Compound	Space group	Case	Theory	Density of states within about 0.2 eV of the Fermi level [states/eV per atom]
ZrAgAl(010) slab	Cmcm	slab thickness = 8.0 Å	HISS	0.368
Nb2CrRuN2(110) slab	P4mm	slab thickness = 6.4 Å	r²SCAN	0.673